DFT results

## Au3 Nb1 Se1 Te3 (space group #160)
PBEsol results
hole conductivity effective mass (directional harmonic mean): 0.267 m_0
Hill-averaged shear modulus G$_{H}$: 18.56 GPa
Hill Young's modulus E$_{H}$: 46.98 GPa
elastic constant C$_{11}$: 56.61 GPa
elastic constant C$_{12}$: 21.04 GPa

## CsCl-type CsBr (space group Pm-3m), -2.4% biaxial strain in the (110) plane
HSE06 results
remark: doubtful
hole conductivity effective mass (directional harmonic mean): 1.195 m_0

## Al7 As3 P2 Sb2 (space group #160)
r2SCAN results
hole conductivity effective mass (directional harmonic mean): 0.292 m_0

## beta-KrF$_{2}$ (space group #136)
GLLB-SC results
hole conductivity effective mass (directional harmonic mean): 1.811 m_0

## Cs2BaZn2S4 (space group C2/m)
PBEsol+U results
remark: doubtful
hole conductivity effective mass (directional harmonic mean): 0.949 m_0

## BaAg2SiS3Se (space group P21)
vdW-DF-C09 results
hole conductivity effective mass (directional harmonic mean): 0.511 m_0

## Al4 As5 In2 P1 (space group #156)
WC results
hole conductivity effective mass (directional harmonic mean): 0.199 m_0

## 3R-Lu$_{2}$CCl$_{2}$, +2% uniaxial strain along [1-100]
TASK results
remark: doubtful
hole conductivity effective mass (directional harmonic mean): 1.108 m_0